Calculated properties

Within HSE, Hf3C2F (No. 164) (in the unit cell of Hf3C2N) is found to have a softest optical mode frequency at q = 0 (negative if unstable) of 105.3 1/cm.
Within GFN1-xTB (tight binding), Ga5AlP4As2 (P3m1) (-1% uniaxial strain along [11-20]) is found to have a softest optical mode frequency at q = 0 (negative if unstable) of 33.15 1/cm.
Y2Ag2Te (yttrium silver telluride) (No. 187) (in the unit cell of Y2Cu2Te) was studied in HSE, where its softest optical mode frequency at q = 0 (negative if unstable) equals -81.94 1/cm.
CsAgO2 (C2/c) was studied in r²SCAN, where its softest optical mode frequency at q = 0 (negative if unstable) equals 47.83 1/cm, its relative permittivity ε_r (electronic contribution, averaged over directions) equals 3.673 and its mean long-wavelength refractive index equals 1.917.